At the transition-state theory on rev-vdW-DF2//r²SCAN+rVV10 level, the reaction MoO2Cl2 → MoOCl2* + O* at a full inhibitor layer of acetic acid (bound by AcOH → C2H3O* + O* + ½ H2; 3.9 per nm²) on bare Mo(110) (1.54 nm² cell, gas at 10 Pa) (remark: not checked against measurements; its electronic state is in doubt; with estimated vibrations) shows an Arrhenius activation energy at 400 °C, relative to the adsorbed state of 0.17 eV, a log10(k/s⁻¹) from the adsorbed state at 400 °C of 11.9, a log kb (base 10, backward reaction, s⁻¹) at 400 °C of 8.6 and a log10 of the forward rate per site in s⁻¹ at 400 °C, ignoring the reverse reaction of 4.2.
According to transition-state theory on ωB97M-V//r²SCAN+rVV10, the reaction [C4H12NSi]* + Ru(dmbd)(CO)3 → [C4H12NSi]Ru(dmbd)(CO)2* + CO (Ru(dmbd)(CO)3 = tricarbonyl(2,3-dimethylbutadiene)ruthenium) at a full inhibitor layer of bis(dimethylamino)dimethylsilane (bound by SiMe2(NMe2)2 + H* → SiC4H12N* + C2H7N; 2.1 per nm²), less one molecule per cell, on amorphous SiO2 with 4.1 OH per 100 Å² of surface (lateral cell area 1.45 nm², under 10 Pa of gas) (remark: not checked against measurements; a higher saddle may lie on the way; an unconfirmed saddle; one patch of a glass that a learned potential made; the reference layer relaxed to a lower form; the slab has a lower form; with estimated vibrations) has an Arrhenius activation energy at 250 °C, relative to the adsorbed state of 2.00 eV, a log10(k/s⁻¹) from the adsorbed state at 250 °C of -8.2, a log kb (base 10, backward reaction, s⁻¹) at 250 °C of 5.7 and a log10 of the reaction probability at 250 °C of -20.4.
At the transition-state theory on rev-vdW-DF2//r²SCAN+rVV10 level, the reaction N-H* + HfCp(NMe2)3 → N-Hf(C5H5)(NMe2)2* + HNMe2 (HfCp(NMe2)3 = (cyclopentadienyl)tris(dimethylamido)hafnium) at a full inhibitor layer of trichloro(propyl)silane (bound by Si(nPr)Cl3 + H* → SiC3H7Cl2* + HCl; 2.6 per nm²) on NH2/NH-terminated amorphous Si3N4 (4.3 NH2/nm², 4.3 NH/nm²) (lateral cell area 1.16 nm², under 10 Pa of gas) (remark: not checked against measurements; from a constrained structure, not a true saddle; its edge-sharing tetrahedra may be unusually reactive; one patch of a glass that a learned potential made; the slab has a lower form; with estimated vibrations) shows an Arrhenius activation energy at 250 °C, relative to the adsorbed state of 3.49 eV, a log10(k/s⁻¹) from the adsorbed state at 250 °C of -22.7 and a log10 of the reaction probability at 250 °C of -36.2.
According to transition-state theory on optB88-vdW//r²SCAN+rVV10, the reaction [C2H6N]* + HfCp2Me2 → Me* + [C2H6N]Hf(C5H5)2Me (HfCp2Me2 = bis(cyclopentadienyl)dimethylhafnium) at a full inhibitor layer of bis(dimethylamino)dimethylsilane (bound by SiMe2(NMe2)2 → SiC4H12N* + C2H6N*; 1.3 per nm²) on bare tungsten(110) (lateral cell area 1.48 nm², under 10 Pa of gas) (remark: not checked against measurements; with estimated vibrations) has an Arrhenius activation energy at 250 °C, relative to the adsorbed state of 1.96 eV, a log10(k/s⁻¹) from the adsorbed state at 250 °C of -8.9, a log kb (base 10, backward reaction, s⁻¹) at 250 °C of -6.2, an Arrhenius activation energy for desorption of the gaseous product at 250 °C of 1.19 eV, a log10[k_des(product) (s⁻¹)] at 250 °C of 9.8 and a log10 of the reaction probability at 250 °C of -19.2.
According to transition-state theory on r²SCAN+rVV10, the reaction Hf(MeCp)2Me(OMe) → C14H19HfO* + H* (by C-H scission; Hf(MeCp)2Me(OMe) = methoxo(methyl)bis(methylcyclopentadienyl)hafnium) at a full inhibitor layer of ethanol (bound by EtOH → C2H5O* + ½ H2; 5.7 per nm²), less one molecule per cell, on bare ruthenium(0001) (lateral cell area 1.57 nm², under 10 Pa of gas) (remark: not checked against measurements; an unconfirmed saddle; the inhibitors move aside, over an unknown barrier; with estimated vibrations) has an Arrhenius activation energy at 250 °C, relative to the adsorbed state of 0.53 eV, a log10(A / s⁻¹) for the reaction from the adsorbed state at 250 °C of 10.5, a log10(k/s⁻¹) from the adsorbed state at 250 °C of 5.4, a log kb (base 10, backward reaction, s⁻¹) at 250 °C of 8.7 and a log10 of the reaction probability at 250 °C of -7.7.
At the transition-state theory on HSE06-D3(BJ)//r²SCAN+rVV10 level, the reaction aniline → NHPh* + H* (by N-H scission) on unpassivated a-HfO2 slab without adsorbates (lateral cell area 1.19 nm², under 10 Pa of gas) (remark: r2SCAN+rVV10 missed its lab check on sticking probabilities; one patch of a glass that a learned potential made) shows an Arrhenius activation energy at 250 °C, relative to the adsorbed state of 0.52 eV, a log10(k/s⁻¹) from the adsorbed state at 250 °C of 8.1, a log kb (base 10, backward reaction, s⁻¹) at 250 °C of 8.4 and a log10 of the forward rate per site in s⁻¹ at 250 °C, ignoring the reverse reaction of 4.4.
At the transition-state theory on HSE06-D3(BJ)//r²SCAN+rVV10 level, the reaction O-H* + MoO2Cl2 → O-MoO2Cl* + HCl at a full inhibitor layer of CF3COOH (bound by CF3COOH + OH* → C2O2F3* + H2O; 3.6 per nm²), less one molecule per cell, on amorphous Al2O3 with 7.2 OH per 100 Å² of surface (lateral cell area 1.11 nm², under 10 Pa of gas) (remark: not checked against measurements; one patch of a glass that a learned potential made; the slab has a lower form; with estimated vibrations) shows an Arrhenius activation energy at 400 °C, relative to the adsorbed state of 0.82 eV, a log10(k/s⁻¹) from the adsorbed state at 400 °C of 7.1, a log kb (base 10, backward reaction, s⁻¹) at 400 °C of 9.9 and a log10 of the reaction probability at 400 °C of -2.6.
At the transition-state theory on rev-vdW-DF2//r²SCAN+rVV10 level, the reaction [C2H5O]* + HfCl4 → Cl* + [C2H5O]HfCl3 at a full inhibitor layer of ethanol (bound by EtOH + OH* → C2H5O* + H2O; 5.6 per nm²), less one molecule per cell, on OH-covered Cu2O(100) (5.6 bridging OH per nm²), a model for native Cu oxide (lateral cell area 1.43 nm², under 10 Pa of gas) (remark: not checked against measurements; from a constrained structure, not a true saddle; with estimated vibrations) shows an Arrhenius activation energy at 250 °C, relative to the adsorbed state of 0.86 eV, a log10(k/s⁻¹) from the adsorbed state at 250 °C of 4.9 and a log10 of the reaction probability at 250 °C of -6.3.
According to transition-state theory on ωB97M-V//r²SCAN+rVV10, the reaction Si-H* + PH3 → Si-PH2* + H2 on Si(110) surface with each topmost Si atom capped by one hydrogen atom (lateral cell area 1.25 nm², under 10 Pa of gas) (remark: r2SCAN+rVV10 missed its lab check on sticking probabilities; with estimated vibrations) has an Arrhenius activation energy at 250 °C, relative to the adsorbed state of 2.46 eV, a log10(k/s⁻¹) from the adsorbed state at 250 °C of -12.8, a log kb (base 10, backward reaction, s⁻¹) at 250 °C of -10.0 and a log10 of the reaction probability at 250 °C of -25.5.
According to transition-state theory on HSE06-D3(BJ)//r²SCAN+rVV10, the reaction MoOCl3* + H2 → MoHOCl2* + HCl on AlN(0001), with NH2 on three in four of the top Al atoms and NH3 on the rest, carrying the product of N-H* + MoOCl4 → N-MoOCl3* + HCl (1.00 nm² cell, gas at 10 Pa) (remark: not checked against measurements; the polar slab has an unscreened field; the precursor's own reaction is doubtful; the reference surface relaxed to a lower form) has an Arrhenius activation energy at 250 °C, relative to the adsorbed state of 0.91 eV, a log10(k/s⁻¹) from the adsorbed state at 250 °C of 1.3, a log kb (base 10, backward reaction, s⁻¹) at 250 °C of 11.2, an Arrhenius activation energy for desorption of the gaseous product at 250 °C of 0.46 eV, a log10[k_des(product) (s⁻¹)] at 250 °C of 10.9 and a log10 of the reaction probability at 250 °C of -11.7.
According to transition-state theory on optB88-vdW//r²SCAN+rVV10, the reaction Ru(tmm)(CO)3 → Ru(tmm)(CO)2* + CO (Ru(tmm)(CO)3 = tricarbonyl(trimethylenemethane)ruthenium) on hydroxylated monoclinic ZrO2 (-111) surface with a bridging OH density of 4.5 nm⁻² (lateral cell area 1.33 nm², under 10 Pa of gas) (remark: r2SCAN+rVV10 missed its lab check on sticking probabilities) has an Arrhenius activation energy at 250 °C, relative to the adsorbed state of 1.42 eV, a log10(k/s⁻¹) from the adsorbed state at 250 °C of -1.0, a log kb (base 10, backward reaction, s⁻¹) at 250 °C of 10.1 and a log10 of the reaction probability at 250 °C of -11.7.
At the transition-state theory on r²SCAN+rVV10 level, the reaction Ru(dmbd)(CO)3 → Ru(dmbd)(CO)2* + CO* (Ru(dmbd)(CO)3 = tricarbonyl(2,3-dimethylbutadiene)ruthenium) at a full inhibitor layer of acetylacetone (enol) (bound by Hacac → C5H7O2* + ½ H2; 3.4 per nm²) on bare TiN(100) (1.78 nm² cell, gas at 10 Pa) (remark: not checked against measurements; from a constrained structure, not a true saddle; its electronic state is in doubt; with estimated vibrations) shows an Arrhenius activation energy at 250 °C, relative to the adsorbed state of 3.62 eV, a log10(A / s⁻¹) for the reaction from the adsorbed state at 250 °C of 11.8 and a log10(k/s⁻¹) from the adsorbed state at 250 °C of -23.1.
At the transition-state theory on rev-vdW-DF2//r²SCAN+rVV10 level, the reaction Ru(EtCp)2 → C14H17Ru* + H* (by C-H scission; Ru(EtCp)2 = bis(ethylcyclopentadienyl)ruthenium) at a full inhibitor layer of butylphosphonic acid (bound by BuPO3H2 → PC4H10O3* + ½ H2; 5.4 per nm²), less one molecule per cell, on bare copper(111) (lateral cell area 1.48 nm², under 10 Pa of gas) (remark: not checked against measurements; an unconfirmed saddle; the inhibitors move aside, over an unknown barrier; the reference layer relaxed to a lower form; with estimated vibrations) shows an Arrhenius activation energy at 250 °C, relative to the adsorbed state of 2.76 eV, a log10(k/s⁻¹) from the adsorbed state at 250 °C of -12.7, a log kb (base 10, backward reaction, s⁻¹) at 250 °C of 10.4 and a log10 of the reaction probability at 250 °C of -27.8.